Simulation summary

According to DFT (PBEsol), AlB2-type BaGa2(11-20) (film thickness 17.5 Å) has a WF of 3.17 eV. According to DFT (r2SCAN), tetragonal Ag1 Ir2 Mg3(110) (#123) (film thickness 11.2 Å) has a WF of 4.40 eV. At the DFT (r2SCAN) level, monoclinic Ga2 Ir1 Sc1(001) (#11) (film thickness 9.6 Å) shows a WF of 3.42 eV. At the hybrid DFT (HSE06) level, tetragonal Ge2 Ir1 La1 Mg1(100) (#119) (film thickness 8.3 Å) shows a WF of 3.32 eV.